DFT results

HSE12s run on Zr6PdIn (I4/mmm), (100) surface, 8.8 Å film finished: electronic density of states near the Fermi level (within about 0.2 eV) = 0.888 states/eV per atom
HSE06 run on Ga3Al2N2P3 (Cm), (010) surface, 3.6 Å film finished: ionization energy = 6.36 eV
WC run on LaRhPd2Al4 (R-3m), neutral Pd-on-Rh antisite, 32-atom cell finished: electronic density of states near the Fermi level (within about 0.4 eV) = 0.496 states/eV per atom
r²SCAN run on ordered Hf₀.₅Ti₀.₅Al₂ (F4̄3m), Pb atom occupying an Al lattice site (Pb_Al), 1 of 32 replaced finished: electronic density of states near the Fermi level (within about 0.4 eV) = 0.424 states/eV per atom